DFT results

optB88-vdW//rev-vdW-DF2 run on the reaction PH2* → PH* + H* on Mo/N-terminated β-Mo2N(001) (remark: not checked against measurements; the program warned about an electronic state) finished: reaction energy (each species adsorbed separately) = -1.06 eV